α-quartz SiO2 (P3221), interstitial Ag, charge +2, spin 1/2, about C2 symmetry / DD-PBE0 on HSE06 geometries / sum of Ag atomic spin populations 0.62 electrons / sum of O atomic spin populations 0.39 electrons / sum of Si atomic spin populations -0.01 electrons
Ta (Im-3m), substitutional Ga impurity / LAK + defect scattering theory / Δρ_0/c in the dilute limit 6.51 μΩ cm per at.%
the reaction Al(MeCp)I2* → AlI2* + (MeCp)* on Al/Sc-terminated Al3Sc(111) / r2SCAN+rVV10//rev-vdW-DF2 (remark: the same calculation in rev-vdW-DF2 missed its lab check) / activation energy (E_a) relative to the adsorbed reactant state 0.16 eV / TS energy vs. gas-phase reactant -2.24 eV
gas-phase reaction NbCl5(NHMe2) → NbCl5 + HNMe2 / CCSD(T)//PBE0-D3(BJ) (remark: not checked against measurements) / bond-breaking enthalpy at 298 K 124.8 kJ/mol
gas-phase dissociation Ru(EtCp)⁺ → Ru⁺ + EtCp / ωB97M-V//ωB97X-D3(BJ) (remark: not checked against measurements; unsure, as CCSD(T) disagrees; an atom's spin-orbit lowering may be too small) / dissociation energy at 0 K 4.63 eV
gas-phase reaction SbH2I → SbH2 + I / r2SCAN-D4//PBE0-D3(BJ) / bond-breaking enthalpy at 298 K 204.4 kJ/mol
the reaction Hf(HN(CH3)2)(NH)* → Hf(NH)* + HN(CH3)2* on Hf/N-terminated HfN(100) / rev-vdW-DF2 (remark: this method missed its lab check; the program warned about an electronic state) / activation energy (E_a) relative to the adsorbed reactant state 0.82 eV
bare W(110), dicarbonyl(methylcyclopentadienyl)(nitrosyl)molybdenum adsorbed on a full inhibitor layer of butanethiol (bound by BuSH → C4H9* + S* + ½ H2; 2.7 per nm²), less one molecule per cell,, 1.48 nm² cell / rev-vdW-DF2//r2SCAN+rVV10 (remark: not checked against measurements) / E_ads of the molecule (negative = bound) -0.88 eV
yttrium-doped wurtzite GaN (8.33% of cation sites), (0001) film at +1% biaxial strain, one quasi-random Ga44Y4N48 cell, single domain / PBEsol (remark: not checked against measurements) / e33 1.26 C/m² / e31 -0.42 C/m² / e15 -0.25 C/m² / piezoelectric modulus e31,f of a laterally clamped film -0.83 C/m²
gas-phase dissociative ionization e⁻ + Zr(SMe)4 → Zr(SMe)3⁺ (rearranged) + SMe + 2 e⁻ / ωB97M-V//ωB97X-D3(BJ) (remark: not checked against measurements) / reaction threshold energy from thermochemistry at 0 K 9.94 eV
a-In–Ga–Zn–O with cation ratio In:Ga:Zn = 2:1:1, O atom (bonded to 2 In and 1 Ga at 1.81 to 2.22 Å), defect-free, quenched sample 4 / HSE06 on r2SCAN geometries (remark: such values missed their lab check; a learned potential made the glass) / ¹⁷O quadrupolar coupling constant C_Q 5.05 MHz
dissociation of adsorbed Cu(CH3CH(CH2)CH3) into adsorbed Cu and adsorbed CH3CH(CH2)CH3 on Al-terminated θ-CuAl2(001) / RPBE//rev-vdW-DF2 / activation energy (E_a) relative to the adsorbed reactant state 0.49 eV
gas-phase electron-impact dissociative ionization MnH(CO) + e⁻ → H⁺ + Mn(CO) + 2e⁻ / PBE0-D3(BJ)//ωB97X-D3(BJ) (remark: not checked against measurements; a ligand is only loosely held, with no true bond) / reaction threshold energy from thermochemistry at 0 K 16.24 eV
freestanding (100)-oriented antipolar Pbca ZrO2 thin film with a thickness of 6 cation layers, indexed on a 10.1 × 5.3 × 5.1 Å cell, with 2 × (O replaced by 2 F) on each face per 27 Å² cell / one-shot HSE06 on r2SCAN+rVV10 orbitals and geometries (remark: not checked against measurements) / surface energy per unit area (mean of both faces, relative to the crystal and free HF and H2O at 0 K) -1.0 J/m^2 / E − E_ref (ref.: bulk monoclinic P21/c with isolated HF and H2O at 0 K) -231.7 meV per cation / parent-crystal ΔE vs. bulk monoclinic (P21/c) 54.5 meV per cation / energy of the exchange reaction between the bare film and HF, evolving H2O, per O replaced by 2 F (negative if exothermic) -2.324 eV / IE shift vs. bare film (from bulk E_v, avg. of both faces) 0.32 eV
reaction in which H2O2 oxidizes the Si-Si bond of the silicon model cluster SiH2(OH)-SiH2F in water, 3 further explicit waters, etchant at 1 mol/L, multistep oxidation / r2SCAN-D4/SMD//B3LYP-D4 (remark: this method missed its lab check; the change with temperature is unreliable) / log10 of the reaction rate per bond in 1/s from the Eyring equation at 80 °C with 1 M etchant 7.7
a-HfO2 (6.7 OH/nm²), reaction O-H* + HfCl4 → O-HfCl3* + HCl at a full inhibitor layer of methanesulfonic acid (bound by MeSO3H + OH* → CH3SO3* + H2O; 4.2 per nm²), less one molecule per cell,, 1.19 nm² cell, gas at 10 Pa / transition-state theory on ωB97M-V//r2SCAN+rVV10 (remark: not checked against measurements; one patch of a glass that a learned potential made; the reference layer relaxed to a lower form; with estimated vibrations) / Arrhenius parameter E_a for the rate constant from the adsorbed state at 250 °C 0.78 eV / lg(k/s⁻¹) for the reaction starting from the adsorbed state, 250 °C 5.6 / log10 of the reaction probability at 250 °C 0.0
TiSi2 (Fddd), vacancy-mediated Ag diffusion, on Ti's site, paired with a vacancy of Ti, axes a < b < c / RPBE on r2SCAN geometries (remark: the same calculation in r2SCAN missed its lab check; an upper bound) / activation energy of diffusion at a fixed vacancy concentration 3.51 eV
N substituting for one Al atom in the top layer of Al/Ir-terminated IrAl(110), N relaxes off the site / RPBE on rescaled rev-vdW-DF2 geometries (remark: the same calculation in rev-vdW-DF2 missed its lab check on pure metals; metastable, as the impurity lies lower away from the site) / energy change on replacing one aluminum atom with nitrogen drawn from gaseous NH3 less 3/2 H2, the removed atom going to solid aluminum 4.72 eV / ΔE_seg (this site minus the equivalent site at 4.4 Å depth) -1.61 eV
the gas-phase dissociative electron attachment e⁻ + AsF → As + F⁻ / PBE0-D3(BJ)//ωB97X-D3(BJ) (remark: not checked against measurements) / reaction threshold energy from thermochemistry at 0 K 0.94 eV
h-BN (P6_3/mmc), H–N complex (H_i–N_B), at the measured lattice, charge +1, C3v symmetry, atom: the defect's N, with 1 H and 3 N as neighbours / r2SCAN / largest eigenvalue of the on-site force-constant matrix (all other atoms held fixed) 60.5 eV/Å² / on-site force constant along the intermediate principal axis (all other atoms fixed) 39.3 eV/Å² / on-site force constant along the softest direction (all other atoms fixed) 39.1 eV/Å²
*HCOOH + *Cl → *HCOO + *HCl on Co(0001) / rev-vdW-DF2 / r(O···H) of the scissile bond in the transition structure 2.76 Å / forming H-Cl bond distance at the TS 1.30 Å / ν_imag of the transition state (magnitude, slab frozen) 181 cm^-1 / net charge on the adsorbate at the saddle point (Bader partitioning) -0.66 e / zero-point energy correction to the forward activation energy -0.12 eV
a-In–Ga–Zn–O with cation ratio In:Ga:Zn = 1:1:2, O atom (bonded to 3 Zn at 1.88 to 1.91 Å), defect-free, quenched sample 2 / LAK on r2SCAN geometries (remark: such values missed their lab check; a learned potential made the glass) / ¹⁷O quadrupolar coupling constant C_Q 4.47 MHz
beta-Si3N4 (P6_3/m), H–P complex (H_i–P_Si), charge 0, Cs symmetry / HSE06 at r2SCAN's lattice / hydrogen–nitrogen bond distance in the defect center 1.004 Å / H···N distance from the defect H atom to the nearest acceptor it points toward 2.255 Å
Sn-for-Se substitution in a freestanding 2H-phase MoSe2 monolayer / rev-vdW-DF2 (remark: a lower bound, as the guest's own compounds aren't counted; not checked against measurements) / defect formation energy in the neutral charge state, Mo-rich limit, α-Sn reference 1.64 eV / defect formation energy in the neutral charge state, Se-rich limit, α-Sn reference 2.56 eV
amorphous In-Ga-Zn oxide (In:Ga:Zn = 1:2:1), O atom (bonded to 2 In and 2 Zn at 1.96 to 2.19 Å), defect-free, quenched sample 3 / r2SCAN (remark: such values missed their lab check; a learned potential made the glass; the sign means little, as η is near 1) / ¹⁷O quadrupolar coupling constant C_Q 1.44 MHz / asymmetry η_Q of the quadrupole coupling tensor 0.90
Pbcn Hf0.5Zr0.5O2 doped with W on 12.5% of cation sites, charge-compensated by vacancies on 6.25% of cation sites, stress-free, one quasi-random Zr14Hf12W4O64 cell / r2SCAN+rVV10 (remark: not checked against measurements) / shortest edge length of the pseudo-cubic unit cell 4.980 Å / intermediate pseudocubic lattice parameter 5.114 Å / pseudocubic long-axis length 5.414 Å
anatase TiO2, In-for-Ti substitution, with the pure elements as reservoirs / r2SCAN with HSE06 band edges (remark: not checked against measurements) / midgap formation energy 6.34 eV / thermodynamically stable charge state at E_F = E_VBM + E_g/2 -1 e
[NbO(OH)4(H2O)]⁻(aq), distorted octahedral, singlet / ωB97M-V/SMD//B3LYP-D4 with no outer waters / highest occupied molecular orbital (HOMO) energy -10.096 eV / ε_LUMO (orbital may be diffuse) 0.737 eV / implicit-solvent free energy of solvation -361.4 kJ/mol / dipole moment in the center-of-mass frame 12.19 D
polar orthorhombic (Pca21) Hf0.5Zr0.5O2 with Ce on 6.25% of the cation sites, (001) film at 0% biaxial strain, one quasi-random Hf15Zr15Ce2O64 cell, uniform polarization reversal through the tetragonal structure / PBEsol (remark: not checked against measurements) / barrier height for polarization switching 49.3 meV per formula unit / total energy change on polarization reversal with the dopant configuration frozen 2.7 meV per formula unit / P_s = ΔP/2 along the c axis 51.6 μC cm⁻²
hydrogenated amorphous silicon-carbon alloy (a-SiC:H) with 42 at.% H (model composition Si40C44H60), one Ne atom, at one cell's bottleneck, in a ring of 11 Si and 11 C atoms, centred 1.62 Å from the nearest atom of the undisturbed glass, closest contact Ne to H 2.01 Å / rev-vdW-DF2 on r2SCAN+rVV10 geometries (remark: not checked against measurements; the glass is a bond-switching model) / E_a for permeation (highest transition state on the easiest route through the glass vs. the free gas) 1.02 eV / migration barrier from the lowest-energy site to the highest saddle point on the most favorable path through the glass 1.06 eV
(001)-oriented SrRuO3/P4mm-PbTiO3/SrRuO3 heterostructure with SrO-terminated electrodes under short-circuit boundary conditions, 17 cation planes thick, ending in TiO2, cubic perovskite SrRuO3 strained to fit the film, abrupt single-domain model, with Zr in place of all the outermost cations at its top interface, polarized away from the top interface / TASK on r2SCAN+rVV10 geometries (remark: not checked against measurements; sensitive to spin; carriers spilled into the film in r2SCAN+rVV10, so barriers and fields reflect a pinned band edge, not the interface) / out-of-plane electric field E_z inside the film (negative if antiparallel to P) -4.8 MV/cm
atomic H on CH2CHCH2-precovered Mo(110) (1.8 CH2CHCH2/nm²), 1.12 nm² cell / r2SCAN+rVV10//rev-vdW-DF2 (remark: the same calculation in rev-vdW-DF2 missed its lab check on clean surfaces) / energy of formation from H2(g) -0.86 eV / adsorption energy penalty vs. the clean surface (positive = weaker binding) -0.05 eV